Calculated properties

Q: What does HSE06 hybrid DFT give for rhombohedral WTeO6 (space group No. 148) (remark: doubtful: it includes the strain energy of another functional's geometry)?
A: The E_mix (ref. TeO3 and WO3, both R-3c) is 1.128 meV per atom.

Task: estimate the DFT-LDA result for the (100) surface of ZrTiO4 (space group P-421m) (11.8 Å film) (remark: doubtful: it includes the strain energy of another functional's geometry).
Answer: surface energy σ 1.20 J/m^2

Q: What does HISS give for the point defect Cu(Ni) in orthorhombic CaNi2O5 (space group No. 59) (1 in 8)?
A: The DOS within ~0.4 eV of EF is 0.000 states/eV per atom, the net spin magnetic moment per cell is 7 μB and the largest single-site spin moment (m_max) is 0.860 μB.

Q: What does r2SCAN meta-GGA give for a (110)-oriented orthorhombic PtAuAg2 surface (space group No. 25) (6.9 Å film)?
A: The surface energy σ is 1.07 J/m^2.

Task: estimate the r2SCAN meta-GGA result for monoclinic Cr8Co (space group No. 12).
Answer: net spin moment 0.36 Bohr magnetons per atom

Q: What does r2SCAN+D4 give for a (100)-oriented tetragonal KAg2SbSe4 surface (space group No. 121) (7.0 Å film)?
A: The electron affinity (EA) is 3.91 eV.

Q: What does MACE-MPA-0 (machine-learned potential) give for the neutral point defect Rh(Cu) in cubic ScRhCu4 (space group No. 216) (24-atom cell, from the pure elements)?
A: The formation energy is 0.09 eV.

Q: What does DFT (PBEsol) give for tetragonal HfRuNiSi2 (space group No. 119) (remark: without LO-TO splitting)?
A: The highest optical phonon frequency at Γ is 543 cm⁻¹.

Task: estimate the r2SCAN meta-GGA result for a (001)-oriented orthorhombic Zr6N2O surface (space group No. 58) (4.9 Å film).
Answer: workfunction 3.18 eV

Task: estimate the DFT (PBEsol) result for a (110)-oriented cubic Mn2FeAs surface (space group No. 216) (4.0 Å film).
Answer: workfunction 4.13 eV

Q: What does r2SCAN+rVV10 give for a two-dimensional crystal of rhombohedral VSe2 (space group No. 160) (3 layers) (remark: doubtful)?
A: The electron affinity (EA) is 5.27 eV.

Task: estimate the PBEsol+DMFT result for hexagonal YNi4Ga6 (space group No. 187).
Answer: largest lasting magnetic moment of any d shell in the paramagnetic regime 0.057 μB and maximum instantaneous local moment of a d shell 0.982 μB

Task: estimate the WC result for Sc3InGaN5 (space group R3m).
Answer: calculated largest spacing between adjacent energy levels near the Fermi level 0.586 eV and calculated energy of the lowest unoccupied state relative to the highest occupied state 0.586 eV

Q: What does DFT (PBEsol) give for the (11-20) surface of CoNi2Zn (space group R-3m) (7.5 Å film)?
A: The net spin moment is 0.68 Bohr magnetons per atom.

Task: estimate the MEAM (force field) result for a (001)-oriented orthorhombic Ti3V surface (space group No. 63) (8.5 Å film).
Answer: surface energy σ 2.43 J/m^2

Task: estimate the DFT (PBEsol) result for the (001) surface of Ag2TeO3 (space group P21/c) (3.6 Å film).
Answer: calculated minimum direct band gap 2.114 eV

Q: What does r2SCAN meta-GGA give for the point defect Sn(Ga) (site 3 of 3) in orthorhombic ordered Ga0.5Al0.5Sb (space group No. 25) (1 in 6)?
A: The lattice constant a is 4.419 Å, the lattice constant b is 4.396 Å, the lattice parameter c is 18.54 Å, the mean dopant–neighbour distance over the 4 closest atoms is 2.860 Å and the lattice volume change on a per-atom basis is 2.890 %.

Q: What does r2SCAN+rVV10 give for the point defect Tl(Al) (site 2 of 3) in orthorhombic Y2MnPt3Al4 (space group No. 21) (1 in 12)?
A: The DOS within ~0.4 eV of EF is 0.568 states/eV per atom, the degree of spin polarisation around EF is -3.45 %, the net spin magnetic moment per cell is 10.09 μB and the largest single-site spin moment (m_max) is 3.762 μB.

Task: estimate the r2SCAN meta-GGA result for Bi substituting for Y (3-fold site) in Y3InN2 (space group P63/mmc) (1 in 18).
Answer: lattice constant a 3.509 Å, lattice parameter c 21.64 Å, mean dopant–neighbour distance over the 3 closest atoms 3.012 Å and lattice volume change on a per-atom basis 1.504 %

Task: estimate the SCAN+rVV10 result for a (11-20)-oriented hexagonal KPbP surface (space group No. 186) (8.3 Å film).
Answer: VBM depth below vacuum 3.22 eV

Task: estimate the r2SCAN meta-GGA result for the (0001) surface of Ce3Rh2 (space group R-3) (10.6 Å film).
Answer: workfunction 3.29 eV

Q: What does HSE06 hybrid DFT give for a (101)-oriented tetragonal FeCo5 surface (space group No. 123) (14.3 Å film)?
A: The net spin moment is 2.09 Bohr magnetons per atom.

Q: What does DFT (PBEsol) give for YAuCuIn (space group F-43m)?
A: The average volume per atom is 19.1 Å³/atom.

Q: What does r2SCAN+D3(BJ) give for the neutral point defect F(i) in monoclinic Bi3SbSe3Te3 (space group No. 8) (30-atom cell) (remark: doubtful: the moment doesn't fit the electron count, so bands are partly filled on this k-mesh)?
A: The calculated largest spacing between adjacent energy levels near the Fermi level is 0.494 eV and the calculated energy of the lowest unoccupied state relative to the highest occupied state is 0.000 eV.

Q: What does DFT (PBEsol) give for rhombohedral Nb3W4 (space group No. 166)?
A: The DOS within ~0.2 eV of EF is 0.524 states/eV per atom.

Task: estimate the HSE06 hybrid DFT result for the neutral point defect V(Bi) in monoclinic Ti3Bi (space group No. 5) (32-atom cell).
Answer: DOS within ~0.4 eV of EF 0.668 states/eV per atom

Task: estimate the PET-OMAD-S (machine-learned potential) result for orthorhombic HfRhAs (space group No. 62).
Answer: E_f -1.01 eV per atom

Q: What does r2SCAN meta-GGA give for a (100)-oriented tetragonal IrB surface (space group No. 129) (12.8 Å film)?
A: The DOS within ~0.2 eV of EF is 0.367 states/eV per atom.

Task: estimate the r2SCAN+D3(BJ) result for the point defect Sb(Te) (next to 3 Ta) in trigonal Hf2TaS4Te2 (space group No. 156) (1 in 8).
Answer: DOS within ~0.4 eV of EF 0.329 states/eV per atom

Q: What does DFT (PBEsol) give for the neutral point defect V(Sc) in tetragonal ScPd5S (space group No. 123) (28-atom cell, from the pure elements)?
A: The formation energy is 4.57 eV.

Task: estimate the DFT (PBEsol) result for a (311)-oriented cubic IrSn2 surface (space group No. 225) (5.7 Å film).
Answer: surface energy σ 1.27 J/m^2

Q: What does HISS give for monoclinic BeP2 (space group No. 15)?
A: The calculated minimum direct band gap is 2.038 eV.